DFT results

Q: What does r²SCAN+rVV10 give for one yttrium atom on an unsupported, defect-free monolayer of InSe (at the lowest-energy site) (remark: the spin state depends on the k-mesh; a lower state that displaces an atom of the sheet isn't counted)?
A: The Hirshfeld magnetic moment of Y is 0.04 μ_B and the spin moment of the whole cell (N↑ − N↓) is 1 μ_B.

Task: estimate the r²SCAN+rVV10 result for Y/1T-HfSe2 monolayer with one upper-face Se monovacancy (one Y atom, no substrate) (binding site reached from above the sheet) (remark: the spin state depends on the k-mesh).
Answer: Hirshfeld magnetic moment of Y 0.41 μ_B and spin moment of the whole cell (N↑ − N↓) 3 μ_B